Compound; Space group; Method; Pressure derivative of the band gap [meV/GPa]; Calculated band gap volume deformation potential [eV]; Calculated rate of change of the minimum vertical gap with the natural logarithm of volume [eV]; log-log slope of magnetic moment versus volume; Bulk modulus [GPa]
ZnNiSi2O6; C2/c; r²SCAN+U; 10.7; -1.04; -1.04; -0.01; 96.9